Q: What does LC-ωPBE give for ordered AlSb<sub>0.75</sub>As<sub>0.25</sub> (P-43m) (remark: doubtful: it includes the strain energy of another functional's geometry)?
A: The excess enthalpy over a mechanical mixture of F-43m AlAs and F-43m AlSb is 27.89 meV per atom.